1. Sc$_{4}$TaTiCo$_{6}$ [No. 139]: SevenNet-0 (machine-learned potential) (remark: without LO-TO splitting) top zone-centre optical mode 218 1/cm
2. Sn$_{2}$In$_{2}$Te$_{5}$ [No. 156], P3m1 order with 21% unlike pairs: rev-vdW-DF2 V/N 31.6 A^3/atom
3. SrIr2In9 [P6/mmm]: PBEsol DOS within ~0.4 eV of E$_{F}$ 0.309 states/eV per atom
4. MnPt$_{5}$ [No. 38]: r²SCAN DOS within ~0.4 eV of E$_{F}$ 1.109 states/eV per atom, highest spin magnetic moment among all atomic sites 4.185 μB